DFT results

PBEsol run on 3C-SiC (F-43m), Ca on Si's site, charge -1, 1 unpaired electron (remark: from a small supercell, whose images affect the defect strongly) finished: distance from Ca to C (the nearest C) = 2.21 Å, distance from Ca to C (the 2nd to 4th nearest C) = 2.21 Å